Simulation summary

1. orthorhombic InAlN2 (#26), (010) slab, 17.4 Å film: HSE06@PBE calculated band-gap energy 1.98 eV; vs measured: Al0.5In0.5N (alloy, wurtzite, P63mc): optical gap = 2.56 eV (film, sputtered on sapphire, degenerate n-type 10^20-10^21 cm-3, Burstein-Moss shifted)
2. ilmenite-type lithium metaniobate (#148): GGA-PBE calculated band-gap energy 3.96 eV; vs measured: LiNbO3 (R3c): band gap = 4.0 eV (approximate value)
3. antifluorite Li2Se (Fm-3m): HSE06@PBE calculated band-gap energy 3.79 eV
4. tetragonal ScAg2 (#139), (001) slab, 4.5 Å film: GGA-PBEsol calculated band-gap energy 0.00 eV
5. ZrSe2 (zirconium(IV) selenide), two-dimensional crystal: r2SCAN+rVV10 calculated band-gap energy 0.68 eV
6. monoclinic Hf4Te3SO20 (#6): HSE06@PBE calculated band-gap energy 3.26 eV
7. monoclinic AlTaO4 (aluminum orthotantalate) (#13), (001) slab, 4.9 Å film: HSE06@PBE calculated band-gap energy 4.59 eV
8. rutile titanium(IV) oxide (#136): r²SCAN calculated band-gap energy 2.24 eV; vs measured: band gap = 3.0 eV (rutile, direct)